DFT results

Q: What does MACE-MPA-0 (machine-learned potential) give for PtPdNi2Ge4 [Pm] (remark: without LO-TO splitting)?
A: The highest Γ-point phonon frequency is 244 cm^-1.